{"formula": "ScInZnSe₃", "sg": "Cmcm", "xc": "PBEsol", "remark": "doubtful: two programs disagree under PBEsol", "polycrystalline Poisson's ratio ν (Hill average)": 0.299}
{"formula": "In2O", "sg": "P63mc", "xc": "HSE06", "ΔE_f [eV atom⁻¹]": -0.58}
{"formula": "TiTa₄", "sg": "R3̄m", "xc": "PET-OMAD-S (machine-learned potential)", "elastic modulus C44 [GPa]": 22.23, "polycrystalline Poisson's ratio ν (Hill average)": 0.424, "polycrystalline P-wave velocity [km s⁻¹]": 3.634, "aggregate shear-wave velocity V_S [km s⁻¹]": 1.319, "Debye temperature (elastic) [K]": 172.2}
{"formula": "silicon ditelluride", "sg": "I4̄2d", "case": "under uniaxial strain of -0.8% in the [001] direction", "xc": "r2SCAN", "lowest optical phonon frequency at Γ (imaginary shown as negative) [cm-1]": 47.00, "lattice thermal conductivity (κ_xx + κ_yy + κ_zz)/3 at room temperature [W m-1 K-1]": 3.087, "in-plane (⊥ c) lattice thermal conductivity at room temperature [W m-1 K-1]": 2.862, "lattice thermal conductivity parallel to c (300 K) [W m-1 K-1]": 3.537, "lattice thermal conductivity (κ_xx + κ_yy + κ_zz)/3 at room temperature with one isotope per element [W m-1 K-1]": 3.196}
{"formula": "half-Heusler TiPdGe", "xc": "PBEsol", "remark": "doubtful", "direction-averaged optical dielectric constant": 21.58, "isotropically averaged refractive index n(λ → ∞)": 4.646}
{"formula": "LaAsO₃", "sg": "R3m", "xc": "HSE06", "remark": "doubtful", "hole effective mass (harmonic mean over directions) [m_0]": 7.798}
{"formula": "zinc-blende BeSe", "sg": "F-43m", "case": "+1.2% biaxial strain in the (111) plane", "xc": "HSE06", "cell volume per atom [Å3/atom]": 17.3}
{"formula": "SrAgZnGe2", "sg": "I-4m2", "xc": "optPBE-vdW", "theoretical band gap E_g [eV]": 0.00}
{"formula": "Rb₃YI₆", "sg": "R3̄", "xc": "PBEsol", "Debye temperature (elastic) [K]": 81.84}
{"formula": "Ga2AlPSb2", "sg": "P3m1", "xc": "PBEsol", "theoretical band gap E_g [eV]": 0.00}
{"formula": "CoMg", "sg": "Pm3̄m", "xc": "PBEsol", "remark": "without LO-TO splitting", "highest optical phonon frequency at Γ [cm-1]": 309}
{"formula": "BeCd₃Se₄", "sg": "I4̄2m", "case": "lattice parameters set to BeZn₃Se₄ values", "xc": "LDA", "theoretical minimum direct band gap [eV]": 1.336}